First-principles data

Q: What does DFT-LDA give for TiV10Zr (C2/m) (remark: doubtful: it includes the strain energy of another functional's geometry)?
A: The energy of mixing ΔE_mix (reference states: TiV5 and ZrV5, both in space group Cmmm) is 3.466 meV per atom.